Simulation summary

C2 Re1 Sc1 [#194] / PET-OMat-S (machine-learned potential) / modulus of rigidity (Hill average): 168.0 GPa / E_VRH: 415.5 GPa / elastic stiffness coefficient c11: 484.2 GPa / elastic stiffness coefficient c12: 176.1 GPa / elastic stiffness coefficient c13: 141.8 GPa / elastic stiffness coefficient c33: 481.8 GPa
ordered Ga0.5In0.5N [#166] / PET-MAD-S 1.6 (machine-learned potential) / modulus of rigidity (Hill average): 93.02 GPa / E_VRH: 243.6 GPa / elastic stiffness coefficient c11: 364.0 GPa / elastic stiffness coefficient c12: 174.5 GPa / elastic stiffness coefficient c13: 99.86 GPa / elastic stiffness coefficient c33: 440.0 GPa